{"formula": "W", "sg": "Pm-3n", "case": "A15 structure, in tension along [100], other stresses relaxed", "xc": "r2SCAN", "remark": "past the first instability in r2SCAN", "lowest phonon frequency at 15% tensile strain (small-supercell wavevectors, translational modes excluded, negative if imaginary) [THz]": -1.80, "lowest phonon frequency at 22.5% tensile strain (small-supercell wavevectors, translational modes excluded, negative if imaginary) [THz]": -3.32}
{"formula": "Mo3Al", "sg": "Pm-3n, cubic", "case": "Cr3Si prototype, fully relaxed shear in the (001)[110] slip system", "xc": "r2SCAN", "lowest phonon frequency on a small supercell's q-grid at shear strain γ = 28% (zone-center acoustic modes omitted, negative for an unstable mode) [THz]": 1.50}
{"formula": "indium monoarsenide (InAs)", "sg": "F-43m, cubic", "case": "uniaxial tension along [111] superimposed on a constant hydrostatic pressure of 8 GPa, other stress components relaxed, stress and strain relative to the hydrostatic state", "xc": "r2SCAN", "lowest phonon frequency at 20% tensile strain (small-supercell wavevectors, translational modes excluded, negative if imaginary) [THz]": 0.95}
{"formula": "boron nitride (BN)", "sg": "P63mc, hexagonal", "case": "wurtzite-type, stretched along [2-1-10] with transverse and shear stresses relaxed to zero", "xc": "r2SCAN", "lowest phonon frequency at 10% tensile strain (small-supercell wavevectors, translational modes excluded, negative if imaginary) [THz]": 9.92, "lowest phonon frequency at 15% tensile strain (small-supercell wavevectors, translational modes excluded, negative if imaginary) [THz]": 8.60}
{"formula": "cobalt disilicide (CoSi2)", "sg": "Fm-3m, cubic", "case": "CaF2-type, under pure shear stress on (110) along [1-10]", "xc": "r2SCAN", "remark": "past the first instability in r2SCAN", "lowest phonon frequency on a small supercell's q-grid at shear strain γ = 21% (zone-center acoustic modes omitted, negative for an unstable mode) [THz]": -1.54, "lowest phonon frequency on a small supercell's q-grid at shear strain γ = 31.5% (zone-center acoustic modes omitted, negative for an unstable mode) [THz]": -2.96, "lowest phonon frequency on a small supercell's q-grid at shear strain γ = 49% (zone-center acoustic modes omitted, negative for an unstable mode) [THz]": -3.86}